{"compound": "TiVO4", "space_group": "Pmn2_1, #31", "method": "LDA", "maximum atom-resolved spin moment [Bohr magnetons]": 0.825}